Calculated properties

According to DFT-r2SCAN, largely disordered Sc deposited on a-HfO2, interfacial oxygen 7 nm⁻² (remark: a learned potential made the glass; this method failed its lab check) has an effective work function of 3.326 eV.
At the DFT-r2SCAN level, crystalline Pt3Ti on amorphous ZrO2 with 7 O/nm² between them (remark: a learned potential made the glass; this method failed its lab check) shows an effective work function of 5.266 eV.